DFT results

WC predicts that TiMoN (P3m1) has an average DOS within approximately ±0.2 eV of the Fermi level of 0.404 states/eV per atom and a mean carrier speed at the Fermi energy of 4.897 10⁵ m/s.
DFT (PBEsol) gives Pb$_4$C$_3$Ge (No. 115) (under 2 GPa) (remark: doubtful) an average DOS within approximately ±0.2 eV of the Fermi level of 0.153 states/eV per atom.
DFT (r2SCAN) predicts that ordered Si$_{0.5}$Ge$_{0.125}$Sn$_{0.375}$ (No. 8) ((001) biaxial strain, ε$_∥$ = -4.5%, ε$_⊥$ = 0) has an average DOS within approximately ±0.2 eV of the Fermi level of 0.155 states/eV per atom, a total energy per atom referenced to zero strain of 56.17 meV per atom and an average in-plane stress (tensile positive) of -8.291 GPa.
DFT (PBEsol) gives epsilon-Ag3Sn (Pmmn) (+1.6% uniaxial strain along [001]) an average DOS within approximately ±0.2 eV of the Fermi level of 0.298 states/eV per atom.
DFT (r2SCAN) predicts that Cd$_2$InPO$_2$ (No. 139) has an average DOS within approximately ±0.2 eV of the Fermi level of 0.080 states/eV per atom.
DFT (r2SCAN) gives Ba$_2$CuWO$_6$ (No. 139) an average DOS within approximately ±0.2 eV of the Fermi level of 0.244 states/eV per atom.
WC predicts that AgAuSn$_8$ (No. 21) has an average DOS within approximately ±0.2 eV of the Fermi level of 0.465 states/eV per atom.
DFT (PBE) gives RuNiGaAl (No. 99) ((001) plane strained biaxially by -3%) an average DOS within approximately ±0.2 eV of the Fermi level of 0.366 states/eV per atom and a mean carrier speed at the Fermi energy of 5.231 10⁵ m/s.
DFT-LDA gives VNb2GeSi5 (I4mm) (at 6 GPa) an average DOS within approximately ±0.2 eV of the Fermi level of 0.333 states/eV per atom.
rev-vdW-DF2 predicts that Ge$_2$YGaTe$_5$ (No. 160) (in the unit cell of Ge$_2$BiGaTe$_5$) has an average DOS within approximately ±0.2 eV of the Fermi level of 0.358 states/eV per atom.
DFT (PBEsol) predicts that LuIn$_3$ (No. 221) (remark: doubtful) has an average DOS within approximately ±0.2 eV of the Fermi level of 0.414 states/eV per atom and a mean carrier speed at the Fermi energy of 8.086 10⁵ m/s.
DFT-LDA predicts that Fe$_3$Co$_2$ (No. 69) ((001) biaxial strain, ε$_∥$ = +2.25%, ε$_⊥$ = 0) has an average DOS within approximately ±0.2 eV of the Fermi level of 1.230 states/eV per atom, a spin polarisation in the vicinity of the Fermi level of -45.44 % and a maximum spin magnetic moment on a single atom of 2.480 μ_B.
DFT (PBE) gives WNb2C3 (P-3m1) (at 7.5 GPa) an average DOS within approximately ±0.2 eV of the Fermi level of 0.401 states/eV per atom.
DFT (PBE) gives Ag$_3$Cu$_3$SnBi (No. 25) an average DOS within approximately ±0.2 eV of the Fermi level of 0.279 states/eV per atom.
DFT-LDA predicts that CsKCrF$_6$ (No. 216) (in the unit cell of CsKMoF$_6$) has an average DOS within approximately ±0.2 eV of the Fermi level of 0.830 states/eV per atom and a spin polarisation in the vicinity of the Fermi level of 100 %.
DFT (r2SCAN) gives LiRuCd$_2$ (No. 225) (remark: doubtful) an average DOS within approximately ±0.2 eV of the Fermi level of 0.539 states/eV per atom.